First-principles data

## low-density amorphous InGaZnO₄ (4.75 g/cm³), H atom (neighbours Zn at 1.67 Å (which has 3 O), In at 2.12 Å (4 O); nearest O at 2.61 and 2.64 Å) at interstitial H (charge -1; as H on metal; nearest metals Zn at 1.7 Å, In at 2.1 Å, Zn at 2.9 Å, In at 2.9 Å and Ga at 3.3 Å)
LAK on r2SCAN geometries results
remark: such values missed their lab check, which had only other elements; a learned potential made the glass; usually not the lowest form at this charge
²H QCC (C_Q): 0.047 MHz
quadrupolar asymmetry: 0.34